Simulation summary

Q: What does transition-state theory on rev-vdW-DF2 give for an individual Nb adatom on the bare Ta-terminated (0001) face of θ-phase TaN (remark: the same calculation in r2SCAN+rVV10 missed its lab check on barriers)?
A: The hop frequency per pathway in the easiest direction at 25 °C is 6.5e+09 s⁻¹, the hop frequency per pathway in the easiest direction at 100 °C is 2e+10 s⁻¹ and the hop frequency per pathway in the easiest direction at 250 °C is 7e+10 s⁻¹.

Task: estimate the r2SCAN result for an O atom (neighbours Ga at 1.84 Å (which has 5 O), Zn at 1.87 Å (4 O), Ga at 1.87 Å (5 O); 2.74 Å from the defect) at an O vacancy holding one H (charge +1; as H on metal; the missing O was bonded to 3 Ga; nearest metals Ga at 1.8 Å, Ga at 2.0 Å, Ga at 2.0 Å, Zn at 3.2 Å and Ga at 3.4 Å) in amorphous ternary oxide containing gallium and zinc in a mole ratio of 5 to 1 (remark: such values missed their lab check; a learned potential made the glass; includes a lasting rearrangement of the glass).
Answer: ¹⁷O QCC (C_Q) 3.85 MHz and asymmetry parameter of the nuclear quadrupole interaction 0.39

Q: What does r2SCAN give for LaPdCd₂ in Cmcm (structure optimized with r2SCAN, axes chosen so that b > c > a)?
A: The Fermi velocity averaged over the Fermi surface is 5.46 ×10⁵ m/s.

Q: What does r2SCAN+rVV10 give for one Cl2 molecule in fluorosilicate glass (SiOF) with 7% F (modelled as Si36F8O68) (at one cell's lowest site, centred 2.92 Å from the nearest atom of the undisturbed glass, closest contact Cl to O 3.16 Å, at rest) (remark: the glass is a bond-switching model)?
A: The molecular Bader charge is 0.01 e, the bond length of the molecule is 1.983 Å, the greatest distance moved by any atom of the glass is 0.25 Å and the strain energy of the glass network is 0.04 eV.

Q: What does HSE06 on r2SCAN geometries give for a Zn atom (bonded to 4 O; 3.93 Å from the defect) at interstitial H (charge -1; as a hydroxyl; nearest metals Zn at 2.5 Å, In at 2.6 Å, In at 2.7 Å, Zn at 2.8 Å and In at 2.8 Å) in amorphous ternary oxide containing indium and zinc in a mole ratio of 1 to 1 (remark: such values missed their lab check; a learned potential made the glass; it may ionize in a larger cell; metals trap two of the electrons, and in HSE06 such forms are almost never as stable as charge +1; includes a lasting rearrangement of the glass)?
A: The ⁶⁷Zn quadrupolar coupling constant C_Q is 24.0 MHz.

Task: estimate the r2SCAN result for interstitial oxygen adjacent to interstitial hydrogen in zinc-blende SiGe (an ordered alloy, charge -1, Cs symmetry, local vibrational mode: the 4th highest of 8, a bend or wag of H across its bond to Si).
Answer: mode kinetic energy fraction on the defect H 0.97, kinetic energy fraction of the mode localized on a Si neighbor at 1.60 Å from the defect H 0.03 and angle of the mode eigenvector to a ⟨110⟩ axis at the defect's hydrogen atom 1 deg

Q: What does r2SCAN+rVV10//rev-vdW-DF2 give for the reaction CoCp(CO)* → Co(Cp)* + CO* on Si-terminated CoSi2(111) (remark: the same calculation in rev-vdW-DF2 missed its lab check)?
A: The barrier height from the adsorbed reactant to the transition state is 0.49 eV.

Q: What does r2SCAN ΔSCF on r2SCAN+rVV10 geometries give for an F atom (bonded to Al of the surface; F-surface Al 1.67 Å; one of 2 alike) of reacted NF3 (split into N (on N) and 3 × F (on Al)) on clean AlN(101̄0) surface (adsorbed at an areal density of 1.08/nm²) (remark: its lab check passed, but had no case like this; other products may be lower)?
A: The F 1s core-electron binding energy (CEBE) from the adsorbate-free substrate's vacuum level on a scale anchored to one measured line is 688.98 eV.

Q: What does transition-state theory on r2SCAN+rVV10 (no better than guessing on published processes) give for the initial uptake of bis(cyclopentadienyl)dimethylhafnium after the inhibitor bis(dimethylamino)dimethylsilane (100 Pa; a layer with a one-molecule gap in each cell wherever it stays) on bare W(110) versus amorphous Si₃N₄ with surface densities of 4.3 nm⁻² NH₂ and 4.3 nm⁻² NH (gas-phase precursor at a pressure of 10 Pa) (remark: this method missed its lab check on sticking probabilities; first steps on ideal surfaces, not a film's selectivity; one patch of a glass that a learned potential made; the limits are for a further step that takes 1 s or no time; the slab has a lower form; this approach missed its lab check on selectivity; uptake on W(110) is rough)?
A: The lower bound on the orders of magnitude by which uptake is faster on W(110) than on Si₃N₄ at 250 °C is 3.2, the lower bound on the orders of magnitude by which uptake is faster on W(110) than on Si₃N₄ at 350 °C is 0.6, the upper limit of log10 of the uptake rate on W(110) over that on Si₃N₄ at 250 °C is 7.9 and the upper limit of log10 of the uptake rate on W(110) over that on Si₃N₄ at 350 °C is 7.7.

Task: estimate the r2SCAN result for polar orthorhombic (Pca21) HfO₂ with Ba on 3.12% of the cation sites and compensating vacancies on 1.56% of the O sites (ε = -3% (biaxial), (111) film, Hf₃₁BaO₆₃ SQS supercell, uniform P reversal, oxygen moving across the cation planes via a Pbcm structure) (remark: the same calculation in r2SCAN+rVV10 missed its lab check; real films switch at far lower fields).
Answer: Ec,int from the path's maximum slope, forward direction 17.6 MV/cm and theoretical intrinsic coercivity from the steepest slope of the polarization-reversal path, backward 20.6 MV/cm

Task: estimate the r2SCAN-D4//ωB97X-D3(BJ) result for gaseous ReF2⁺ (quintet, cation of: rhenium difluoride).
Answer: relative electronic energy of the triplet (quintet = 0) 0.65 eV

Q: What does HSE06 + Boltzmann transport with a constant mean free path give for TiNiGe in Pnma (r2SCAN structure, axes b < a < c) (remark: not checked against measurements; its Fermi surface is small, so slight doping could change this greatly)?
A: The transverse orbital magnetoresistance Δρ/ρ at Bλ = 100 T nm (averaged over three axes) is 4.6 %, the transverse orbital magnetoresistance Δρ/ρ at Bλ = 1000 T nm (averaged over three axes) is 170 %, the orbital contribution to the longitudinal magnetoresistance at Bλ = 100 T nm, averaged over x, y and z is 0.88 % and the orbital contribution to the longitudinal magnetoresistance at Bλ = 1000 T nm, averaged over x, y and z is 15 %.